r2SCAN with HSE06 band edges + a polaron self-interaction correction run on silicon carbodiimide nitride (Aea2, orthorhombic), Ga dopant on a Si site, Δμ_Ga = -1.3 eV, Δμ_Si = -2.98 eV, relative to the elemental phases (remark: the host itself is unstable; the chemical potentials are unsure; not checked against measurements) finished: formation energy (charge 0, Fermi level at VBM) = 1.81 eV
scalar-relativistic r2SCAN run on pair of neutral F and Re atoms in vacuum, ΔE = E_pair − ΣE_atom, lowest electronic state identified (remark: not checked against measurements; lacks spin-orbit coupling, which matters here) finished: two-body interaction energy at 0.8 Å separation = 165.6 eV, two-body interaction energy at 0.9 Å separation = 95.72 eV, two-body interaction energy at 1 Å separation = 55.57 eV, two-body interaction energy at 1.1 Å separation = 31.52 eV, two-body interaction energy at 1.2 Å separation = 16.90 eV, two-body interaction energy at 1.3 Å separation = 8.142 eV
r2SCAN+rVV10//rev-vdW-DF2 run on elementary step SiH₂Br* + * → SiHBr* + H* on Mo(321) (remark: the same calculation in rev-vdW-DF2 missed its lab check; the saddle has no imaginary mode on a rigid slab) finished: activation energy (Ea) relative to the adsorbed reactant state = 0.00 eV
r2SCAN+rVV10 run on bare Si(001)-2×1, band of the Si-H stretch of SiH bonded to three Si (one mode per cell) at the reacting site after the step SiH4(g) → SiH3* + H* (at the two atoms of one dimer (bare Si and bare Si)), in-plane cell area of 2.4 nm² (remark: the product may have lower forms) finished: d_avg of the bonds involved in the stretching mode = 1.492 angstrom, Cartesian interatomic force constant along the bond = 16.1 eV/Å²